Calculated properties

Crystal & Space group & Case & Theory & Remark & Result & measured \\
\hline
monoclinic FrCuAs & C2/m & (010) slab, 6.2 Å thick film & PBEsol & - & γ$_{surf}$ 0.48 J m-2 & - \\
hexagonal CoNiAs & P$\bar{6}$2m & - & AM05 & doubtful: it includes the strain energy of another functional's geometry & formation enthalpy -0.15 eV/atom & - \\
tetragonal La$_{3}$Pd$_{2}$Si$_{2}$N$_{3}$ & I4/mmm & - & PBEsol & - & average volume per atom 16.7 A^3/atom & - \\
cubic Mo$_{6}$CoRh & Pm$\bar{3}$ & - & AM05+SOC & - & density of states N(E) averaged over approximately E$_{F}$ ± 0.4 eV 1.187 states/eV per atom; maximum site-projected spin moment 1.060 Bohr magnetons; maximum on-site orbital magnetic moment (absolute value) 0.087 Bohr magnetons & - \\
trigonal MgScIr$_{2}$Ga$_{2}$ & P$\bar{3}$m1 & (11$\bar{2}$0) slab, 6.5 Å thick film & HSE12 & doubtful: it includes the strain energy of another functional's geometry & γ$_{surf}$ 1.77 J m-2 & - \\
diamond-cubic Ge & - & - & PBEsol & - & a-axis length 5.687 Å & a = 5.658 Å (298 K) \\
tetragonal ScFeSi & P4/nmm & - & r²SCAN & - & a-axis length 3.935 Å; c 5.978 Å & - \\
trigonal Sr$_{2}$Ni$_{4}$GeSi & P$\bar{3}$m1 & (10$\bar{1}$0) slab, 7.0 Å thick film & PBEsol & - & density of states N(E) averaged over approximately E$_{F}$ ± 0.2 eV 0.719 states/eV per atom & - \\
Zn3Si3WO12 & R3 & Li substituting for Zn, 1 in 6 & r²SCAN & - & net spin magnetic moment per cell 1 Bohr magnetons; maximum site-projected spin moment 0.565 Bohr magnetons & - \\
cubic Fe$_{3}$As & Pm$\bar{3}$n & neutral antisite Fe on the As sublattice ($\mathrm{Fe_{As}}$), supercell of 32 atoms & N12 & - & density of states N(E) averaged over approximately E$_{F}$ ± 0.4 eV 0.794 states/eV per atom; spin polarization around the Fermi energy -29.35 %; net spin magnetic moment per cell 58.32 Bohr magnetons; maximum site-projected spin moment 2.616 Bohr magnetons & - \\
monoclinic LuBiO$_{4}$ & P2/c & (001) slab, 5.4 Å thick film & HISS & - & IP 9.03 eV & - \\
Zr4SO3H4Br4 & R3m & - & rev-vdW-DF2 & - & conduction-band effective mass 1.62 m_e & - \\
YNiO3 & Pnma & (001) surface, 5.1 Å film & PBEsol+DMFT & - & largest paramagnetic-state d-shell local moment at long times 0.990 Bohr magnetons; largest equal-time local magnetic moment of any d shell 1.369 Bohr magnetons & - \\
triclinic Sn$_{5}$Ge$_{2}$Si$_{9}$ & P1 & neutral Sn monovacancy ($\mathrm{V_{Sn}}$) (site 5 of 5), 32-site supercell, all Δμ = 0 relative to the elemental phases & PET-OMAD-S (machine-learned potential) & - & E$_{f}$ 1.03 eV & - \\
zinc-blende AlAs & - & neutral interstitial O ($\mathrm{O_{i}}$), Al-rich environment, 32 atoms per supercell & LDA & doubtful: it includes the strain energy of another functional's geometry & E$_{f}$ -1.85 eV & - \\
CoAlGe & P4/nmm & (100) surface, 5.8 Å film & SOGGA & - & density of states N(E) averaged over approximately E$_{F}$ ± 0.2 eV 0.806 states/eV per atom; spin polarization around the Fermi energy -16.20 %; maximum site-projected spin moment 0.226 Bohr magnetons & - \\
tetragonal CaPdPtGe$_{2}$ & I$\bar{4}$m2 & - & SevenNet-0 (machine-learned potential) & without LO-TO splitting & highest-frequency Γ mode without LO–TO splitting 207 cm^-1 & - \\
tetragonal RuIrO$_{4}$ & I4$_{1}$md & (110) slab, 6.7 Å thick film & PBEsol & - & density of states N(E) averaged over approximately E$_{F}$ ± 0.2 eV 0.768 states/eV per atom & - \\
SrSc2In3 & P4/mmm & Pb substituting for In (14-fold site), 1 in 12 & r²SCAN & - & a-axis length 3.698 Å; c 11.29 Å; average distance from the dopant site to its 14 nearest neighbors 3.327 Å; change in average atomic volume 0.649 % & - \\
orthorhombic Pd$_{2}$Cu$_{3}$Ga$_{8}$ & Cmmm & (010) slab, 6.1 Å thick film & r²SCAN & - & calculated band-gap energy 0.00 eV & - \\
trigonal GaAl$_{5}$P$_{4}$As$_{2}$ & P3m1 & - & GFN1-xTB (tight binding) & - & bulk modulus 68 GPa & - \\
rhombohedral CoCuSn$_{4}$ & R$\bar{3}$m & - & SevenNet-l3i5 (machine-learned potential) & - & modulus of rigidity (Hill average) 16.94 GPa; modulus of elasticity (Hill average) 47.02 GPa; elastic tensor component C$_{11}$ 90.55 GPa; elastic tensor component C$_{12}$ 56.18 GPa; elastic tensor component C$_{13}$ 60.96 GPa; elastic tensor component C$_{33}$ 89.33 GPa & - \\
monoclinic Na$_{2}$LaYTe$_{3}$S & Pm & - & r²SCAN & - & conduction-band effective mass 0.52 m_e & - \\
orthorhombic SrZnGa$_{2}$ & Cmcm & - & HSE06 & - & calculated band-gap energy 0.00 eV & - \\